crystal & space group & case & functional & mean atomic volume [A^3/atom] \\
\hline
LaIr2Al2B & P4/mmm & - & DFT-PBEsol & 17 \\
Zn₂PdZr & Imm2, no. 44 & - & N12 & 16 \\
VAg₂KO₄ & I4̄2m, no. 121 & - & SevenNet-l3i5 (machine-learned potential) & 16 \\
LaPtGaN & P4/nmm & - & r²SCAN+SOC & 18 \\
BaRu2GeP & I4mm & - & DFT (LDA) & 19 \\
Hf3CO2 & Immm & - & DFT-HSE06 & 12 \\
Hg₂BeTe₃ & P3m1, no. 156 & - & DFT-PBEsol & 30 \\
Cs4STe & R-3m & - & PET-OMat-S (machine-learned potential) & 53 \\
GaPt₂CaSr & Imm2, no. 44 & (010) biaxial strain, ε = -1% & SevenNet-0 (machine-learned potential) & 23 \\
Sr₂LiNSe & P4/mmm, no. 123 & - & vdW-DF3-opt1 & 21 \\
ditantalum silicide & P3̄m1, no. 164 & - & HISS & 17 \\
Mo₄C₃Si & Pmm2, no. 25 & - & TPSS & 12 \\